DFT results

tetragonal Al6NbTi [No. 123] | r2SCAN | real part of the relative permittivity at 633 nm: 14 | imaginary dielectric function ε_2(633 nm): 23